Simulation summary

When H interstitial in amorphous In-Ga-Mg-O (In:Ga:Mg = 1:1:1) (structure 4, 154 atoms per cell) is calculated with r2SCAN + transition-state theory (remark: a learned potential made the glass; the activation energy is too high, to judge by measurements on In-Ga-Zn oxides), the log10 of the defect's diffusivity in cm²/s (at 100 °C, Fermi level at the conduction band minimum, with trapping at charge -1) is -19.6, the log10 of the defect's diffusivity in cm²/s (at 200 °C, Fermi level at the conduction band minimum, with trapping at charge -1) is -15.6, the log10 of the defect's diffusivity in cm²/s (at 300 °C, Fermi level at the conduction band minimum, with trapping at charge -1) is -13.0 and the log10 of the defect's diffusivity in cm²/s (at 400 °C, Fermi level at the conduction band minimum, with trapping at charge -1) is -11.1.
When an O monovacancy close to the am-SiO$_2$/beta-Ga$_2$O$_3$($\bar{2}$01) heterointerface (5.1 Å into the amorphous SiO2 from interface 1, total charge 0, reaction: Si-Si + a free H atom → Si• + H-Si, or a bridge of H) is calculated with r2SCAN + transition-state theory with a kT/h prefactor (remark: one path at one site in one model; not checked against measurements), the log10 of the zero-point-corrected reverse rate per second (at 125 °C) is -1.0 and the log10 of the zero-point-corrected reverse rate per second (at 400 °C) is 4.9.
We ran rev-vdW-DF2 on breakdown of CH$_3$OH* into CH$_3$* and OH* on an Mo(321) surface carrying a preadsorbed Cl layer of 7.2 atoms per nm² (slab area 1.11 × 10⁻¹⁴ cm² per cell) (remark: not checked against measurements) and found that its reaction energy (each species adsorbed separately) is -1.50 eV.
We ran B3LYP-D4/C-PCM on the second transition state in the aqueous cleavage of the Ge-Ge bond of Ge(OGeH3)2(GeH3)-GeH3 (a cluster model of germanium under its native oxide) by HF2⁻ (3 further explicit waters, etchant at 1 mol/L, direct path with no adduct; at this point: Ge-F forms and H transfer) and found that its Ge-Ge distance (bond to the leaving group) is 5.404 Å, its magnitude of the imaginary frequency is 132 cm-1, its Ge-F distance (forming bond) is 2.467 Å and its angle between the forming bond and the bond to the leaving group is 82 degrees.
We ran HSE06 on a P-substituted Si dangling bond back-bonded to two C and one N near the interface between nitrided SiO$_2$ and 4H-SiC(11$\bar{2}$0) (4H-SiC side, 0.7 Å from interface no. 2) (remark: one site in one model; one charge is only metastable; this method missed its lab check) and found that its transition level above valence band of 4H-SiC (+2/+1) is -0.29 eV, its transition level above valence band of 4H-SiC (0/-1) is 3.98 eV, its transition level above valence band of 4H-SiC (0/-2) is 3.85 eV and its transition level above valence band of 4H-SiC (-1/-2) is 3.71 eV.
We ran r2SCAN+rVV10//rev-vdW-DF2 on adsorbed PH$_3$ on Al/Ru-terminated RuAl(110) (remark: the same calculation in rev-vdW-DF2 missed its lab check; some starts fell apart, so it may be short-lived; the slab's lower magnetic state isn't used) and found that its adsorption energy (negative if bound) is -1.90 eV.
We ran r2SCAN on substitutional N on an O site with added F near the amorphous HfO$_2$/amorphous In$_2$O$_3$ interface (within non-crystalline In$_2$O$_3$, 5.5 Å from interface no. 1) (remark: one site in one model; includes a wider rearrangement of the stack; an unsure charge correction; not checked against measurements) and found that its binding energy (positive if bound) relative to a free F atom (charge +4 before and after) is 4.20 eV.
When O$_2$ on fluorinated hexagonal La$_2$O$_3$(0001) exposing 15.0 F per 100 Å² (intact molecule, surface coverage 0.83 nm^-2) is calculated with HSE06-D3//r2SCAN+rVV10 (remark: not checked against measurements; one of several forms of this termination; the surface is metastable, as it has a lower form), the adsorption energy (negative if bound) is -0.14 eV.
When Hf on Al's site next to Hf on Al's site in wurtzite AlN [P63mc] (charge +1, spin 1/2, about Cs symmetry, nucleus: Al with 4 N at 1.88 to 1.90 Å, 5.34 Å from the atom with the most spin) is calculated with DD-PBE0 on HSE06 geometries, the quadrupole coupling eQVzz/h of ²⁷Al is 1.65 MHz and the net spin on the atom (in its Voronoi cell) is 0.004 electrons.
We ran rev-vdW-DF2 on the elementary step Si$_3$H$_8$* → SiH$_3$SiH$_2$SiH$_2$* + H* on CoSi(100) (Co/Si termination) precovered with 1.9 cyclopentadienyl (Cp) per nm² (slab area 1.56 × 10⁻¹⁴ cm² per cell) (remark: this method missed its lab check on clean surfaces' barriers) and found that its energy of the transition state relative to the gas-phase reactant is -2.85 eV.
We ran optB88-vdW//rev-vdW-DF2 on the reaction N2H4* → 2 NH2* on Rh(211) precovered with 1.7 (MeCp) per nm² (1.78 nm² cell) (remark: the same calculation in rev-vdW-DF2 missed its lab check on clean surfaces' barriers; the layer has a lower arrangement that the search missed; the clean surface's cell may differ in width) and found that its energy of the transition state less that on the clean surface, both relative to the gas is 0.33 eV.
We ran PBEsol on rescaled RPBE geometries on vacancy-trapped sulfur in cubic Ni [Fm$\bar{3}$m] (ferromagnetic, S with 12 Ni neighbors, vacancy formation included, S referenced to gas-phase S$_2$) (remark: not checked against measurements) and found that its solution energy (without zero-point energy) is -0.69 eV and its solution energy (with zero-point energy from RPBE) is -0.69 eV.
When an ordered monolayer of the alcohol C12H26O (R-OH → RO* + ½ H2, R = dodecyl) on bare Ir(111) (5.24 molecules per nm², 1 per cell) is calculated with BEEF-vdW on rev-vdW-DF2 geometries (remark: not checked against measurements; a thicker slab probably binds a little more strongly), the reaction energy per molecule (from the uncoated surface and the gas, negative if favourable) is -0.64 eV.
When a Cl atom (bonded to Mo, and to 3 Ta of the surface; one of 4 alike) of intact adsorbed MoCl5 on bare Ta(110) slab (adsorbed at an areal density of 0.81/nm²) is calculated with r2SCAN ΔSCF on r2SCAN+rVV10 geometries (remark: its lab check passed, but had no case like this; at best metastable, as a reacted form is lower), the core-level Cl 2p3/2 binding energy (from the Fermi level, calibrated to one measured line) is 199.98 eV.
We ran PBEsol on tetragonal ZrO$_2$ [P4$_2$/nmc] (tetragonal structure, [110] uniaxial tensile stress, remaining stresses relaxed to zero) (remark: past the first instability in r2SCAN) and found that its true tensile stress (at 48.8% tensile strain) is 94.2 GPa, its true tensile stress (at 50% tensile strain) is 93.3 GPa, its true tensile stress (at 52.5% tensile strain) is 93.1 GPa and its true tensile stress (at 55% tensile strain) is 91.6 GPa.
We ran r2SCAN on an O atom (bonded to 2 In and 1 Ga at 1.82 to 2.13 Å) in amorphous InGaZnO_x (In/Ga/Zn molar ratio 2/3/1) (no defects, quench #6) (remark: such values missed their lab check; a learned potential made the glass) and found that its quadrupole coupling C_Q of ¹⁷O is 4.28 MHz and its field-gradient asymmetry η is 0.71.